LaBrI2 (001) (P21/m), 15.0 Å slab by HSEsol+SOC => conduction band minimum below the vacuum level 3.54 eV